Na3PO4 in R3c, element: Na, temperature: 800, vacancies: 2
functional: PET-MAD, by classical dynamics
remark: an upper limit
base-10 logarithm of the sodium tracer diffusivity D* (or its upper bound) at 800 K and 2% vacancies on the Na sublattice, by MD using a universal MLIP: -5.57 cm²/s
log₁₀ Na-ion conductivity (or upper bound) at 800 K with 2% Na vacancies from MD with a universal interatomic potential: -0.49 S/cm